Calculated properties

| compound | system | functional | remark | result |
|---|---|---|---|---|
| a free-standing (110) film of 6 cation layers cut from rutile (P42/mnm) SnO2 | 2×1 cell, bare, doped with 2 N for O and 1 O vacancy per 43 Å² cell, dopants in the middle layers | r2SCAN+rVV10 | not checked against measurements | solution energy with NH3 consumed and H2O released 3.092 eV per N; magnitude of the dopant-induced change in the vacuum potential step across the slab 0.03 eV |
| Pca2_1 HfO2 (111) slab in vacuum (6 cation layers) | polar axis c, with 1 × (OH⁻ added on the positive face and H⁺ added on the negative face), doped with 2 N for O and 1 O vacancy per 45 Å² cell, dopants in the outermost cation layer at the polarization's negative face | r2SCAN+rVV10 | not checked against measurements; includes a lasting rearrangement of the host | solution energy with NH3 consumed and H2O released 2.493 eV per N |
| free-standing (101) slab of tetragonal (P42/nmc) Hf0.5Zr0.5O2 with 6 cation layers | indexed on a 3.6 × 3.6 × 5.2 Å cell, Hf and Zr in alternate planes, bare, doped with 1 N for O and 1 F for O per 45 Å² cell, dopants in the outermost cation layer | one-shot HSE06 on r2SCAN+rVV10 orbitals and geometries | not checked against measurements; the doped film is only metastable | N doping energy relative to HF and NH3 as reactants and H2O as product 0.891 eV per N |